DFT results

Lu$_3$BiS$_6$ [P2$_1$/m, monoclinic] / r2SCAN+rVV10 / energy of formation -1.76 eV per atom
CdGeN2 [I-42d] / a search for surface states (r2SCAN) (remark: may differ on a face or cut of like energy) / calculated part of the gap that surface states fill 0.16 eV / calculated reach of filled surface states into the gap 0.16 eV / calculated reach of empty surface states into the gap 0.00 eV